Calculated properties

Crystal & Space group & Functional & Result \\
\hline
Pt2TaS2Se4 & Cm & HSE06+D3(BJ) & theoretical band gap 0.00 eV \\
SnHfO4 & Cmmm & optB88-vdW & theoretical widest gap near the Fermi level 2.400 eV; theoretical gap between filled and empty levels 2.400 eV \\